HSEsol gives Y<sub>3</sub>BiO<sub>6</sub> (R-3) a net magnetic moment μ of 0.00 μ_B/atom.

DFT-r2SCAN predicts that a rhombohedral YBiSc2S6(01-12) slab (R3, No. 146) has a surface energy γ of 0.50 J/m².

DFT-HSE06 gives langasite-type La<sub>3</sub>Zn<sub>3</sub>Ge<sub>2</sub>SbO<sub>14</sub> a computed smallest direct gap of 4.84 eV and a bandgap calculated with spin–orbit coupling (SOC) of 4.77 eV.

DFT-r2SCAN predicts that ferroelectric PbBi<sub>2</sub>Ta<sub>2</sub>O<sub>9</sub> has an average volume per atom of 14.0 Å3/atom.